1. AsOF (P2_1): rVV10 average As-site bond length (3 nearest neighbors) 1.846 Å
2. InAl2AsSb2 (Cm): r²SCAN average As-site bond length (3 nearest neighbors) 2.508 Å
3. Cs4BiAsO5 (Cm): r²SCAN average As-site bond length (3 nearest neighbors) 1.773 Å
4. FrK2AgAu2As2 (C2/m): r²SCAN average As-site bond length (3 nearest neighbors) 2.525 Å